Calculated properties

## hexagonal MnNiGe (101̄0) surface, top layer half a plane of Mn, then NiGe
r2SCAN meta-GGA results
γ_surf: 1.77 J/m^2

## MgGeAs2 in I-42d, (001) surface, ending in half a plane of As over MgGe
r2SCAN meta-GGA results
γ_surf: 0.81 J/m^2

## Np in Pnma, (001) surface, ending in Np over Np and Np
r2SCAN meta-GGA results
γ_surf: 2.17 J/m^2

## La₅Sn₃O (101) surface in I4/mcm, top layer half a plane of La, then Sn
r2SCAN meta-GGA results
γ_surf: 0.90 J/m^2

## C18H12CuKN2O2 in P-1, (011) surface, ending in H (out of COH) over H (out of CH2), C (out of CuC2NH), CH (out of C4H), C (out of CH2), N, 2 H (out of CH2), 3 C (out of C4H), CuCNH (out of CuC2NH), CH (out of CH2), C, 2 C, CO (out of COH) and C2H
r²SCAN+rVV10 results
γ_surf: 0.15 J/m^2

## CoSF (001) surface in P2/m, top layer half a plane of F, then half a plane of Co, half a plane of F and S
r2SCAN meta-GGA results
γ_surf: 0.48 J/m^2

## rock-salt SrSe in Fm-3m, (110) surface, ending in SrSe over SrSe
r²SCAN+rVV10 results
γ_surf: 0.94 J/m^2

## Ti₃CN₂ (010) surface in Immm, top layer Ti₃CN₂, then Ti₃CN₂
r2SCAN meta-GGA results
γ_surf: 1.60 J/m^2